Computed values

Q: What does rev-vdW-DF2 give for TiVGe4 (space group F222) (uniaxial strain ∥ [100]: +0.8%)?
A: The mean density of states in a window of roughly ±0.2 eV centred on EF is 0.470 states/eV per atom.

Task: estimate the r²SCAN+SOC result for In2SiS (space group R3m).
Answer: mean density of states in a window of roughly ±0.2 eV centred on EF 0.139 states/eV per atom

Q: What does DFT-PBEsol give for WAs (space group I41md)?
A: The mean density of states in a window of roughly ±0.2 eV centred on EF is 0.639 states/eV per atom and the avg. Fermi velocity vF is 4.081 10⁵ m/s.

Task: estimate the DFT-PBE result for Sr2TiNbO6 (space group P4/mmm).
Answer: mean density of states in a window of roughly ±0.2 eV centred on EF 0.200 states/eV per atom

Q: What does DFT-PBE give for TaNb3C2N2 (space group C2/m) ((100) in-plane biaxial strain of +4.5%)?
A: The mean density of states in a window of roughly ±0.2 eV centred on EF is 0.405 states/eV per atom, the energy relative to the unstrained structure is 67.69 meV atom⁻¹ and the mean in-plane stress σ∥ (positive = tensile) is 21.01 GPa.

Task: estimate the DFT (LDA) result for LiRh (space group P-6m2) ((0001) in-plane biaxial strain of -2%) (remark: doubtful).
Answer: mean density of states in a window of roughly ±0.2 eV centred on EF 0.661 states/eV per atom

Q: What does DFT-PBEsol give for HfCoNiSi2 (space group I-4m2) ((001)-plane biaxial strain: +2.4%, cell clamped out of plane)?
A: The mean density of states in a window of roughly ±0.2 eV centred on EF is 0.833 states/eV per atom, the energy relative to the unstrained structure is 18.18 meV atom⁻¹ and the mean in-plane stress σ∥ (positive = tensile) is 8.805 GPa.

Q: What does DFT-PBEsol give for Au3Ag2Cu2Al2 (space group P3m1)?
A: The mean density of states in a window of roughly ±0.2 eV centred on EF is 0.278 states/eV per atom.

Q: What does DFT-PBE give for Sn2Ge3Si3 (space group P3m1) (remark: doubtful)?
A: The mean density of states in a window of roughly ±0.2 eV centred on EF is 0.043 states/eV per atom.

Q: What does PBE+D3(BJ) give for CuBiNF (space group P3m1)?
A: The mean density of states in a window of roughly ±0.2 eV centred on EF is 0.627 states/eV per atom and the avg. Fermi velocity vF is 4.075 10⁵ m/s.

Task: estimate the DFT-r2SCAN result for MnNiO2 (space group P4/mmm).
Answer: mean density of states in a window of roughly ±0.2 eV centred on EF 0.389 states/eV per atom, avg. Fermi velocity vF 2.782 10⁵ m/s, spin polarization ratio near the Fermi energy -26.34 % and largest local magnetic moment (spin contribution) 4.377 μB

Task: estimate the AM05+SOC result for Hf5C2N3 (space group R-3m).
Answer: mean density of states in a window of roughly ±0.2 eV centred on EF 0.229 states/eV per atom

Task: estimate the AM05 result for GeSiCSn (space group P3m1).
Answer: mean density of states in a window of roughly ±0.2 eV centred on EF 0.071 states/eV per atom

Q: What does DFT (LDA) give for HfPtSe2Te2 (space group Pm) ((100) in-plane biaxial strain of -4.5%)?
A: The mean density of states in a window of roughly ±0.2 eV centred on EF is 0.340 states/eV per atom.

Q: What does DFT-PBE give for W3Ge2Si4 (space group Fmm2) ((010) in-plane biaxial strain of +0.8%) (remark: doubtful)?
A: The mean density of states in a window of roughly ±0.2 eV centred on EF is 0.136 states/eV per atom.

Task: estimate the DFT-PBEsol result for O3-LiNiO2 ((0001)-plane biaxial strain: +3.6%, cell clamped out of plane).
Answer: mean density of states in a window of roughly ±0.2 eV centred on EF 0.563 states/eV per atom, avg. Fermi velocity vF 1.551 10⁵ m/s, spin polarization ratio near the Fermi energy 99.73 %, largest local magnetic moment (spin contribution) 0.737 μB, energy relative to the unstrained structure 23.36 meV atom⁻¹ and mean in-plane stress σ∥ (positive = tensile) 12.30 GPa

Task: estimate the DFT-PBE result for VMoP2 (space group P3m1).
Answer: mean density of states in a window of roughly ±0.2 eV centred on EF 0.557 states/eV per atom

Task: estimate the DFT (LDA) result for WSnS4 (space group P3m1).
Answer: mean density of states in a window of roughly ±0.2 eV centred on EF 0.231 states/eV per atom

Task: estimate the revPBE result for La2NiCuSb4 (space group P-4m2).
Answer: mean density of states in a window of roughly ±0.2 eV centred on EF 0.488 states/eV per atom

Q: What does DFT (LDA) give for TiVS4 (space group P-3m1) ((0001) in-plane biaxial strain of -1.6%)?
A: The mean density of states in a window of roughly ±0.2 eV centred on EF is 0.527 states/eV per atom, the spin polarization ratio near the Fermi energy is 4.37 % and the largest local magnetic moment (spin contribution) is 0.331 μB.

Task: estimate the AM05 result for YAuO3 (space group R32) (constrained to the YInO3 lattice).
Answer: mean density of states in a window of roughly ±0.2 eV centred on EF 0.925 states/eV per atom

Q: What does DFT-PBE give for YScAs2 (space group P4/mmm)?
A: The mean density of states in a window of roughly ±0.2 eV centred on EF is 0.118 states/eV per atom.

Q: What does DFT-PBEsol give for Fe7Ni (space group P-6m2) (-3% [0001] uniaxial strain, lateral dimensions fixed)?
A: The mean density of states in a window of roughly ±0.2 eV centred on EF is 1.231 states/eV per atom, the spin polarization ratio near the Fermi energy is -5.06 %, the largest local magnetic moment (spin contribution) is 0.505 μB, the energy relative to the unstrained structure is 15.46 meV atom⁻¹ and the σ_uniaxial (tensile > 0) is -17.14 GPa.

Task: estimate the DFT-r2SCAN result for AuIn3 (space group P4/mmm).
Answer: mean density of states in a window of roughly ±0.2 eV centred on EF 0.394 states/eV per atom and avg. Fermi velocity vF 10.18 10⁵ m/s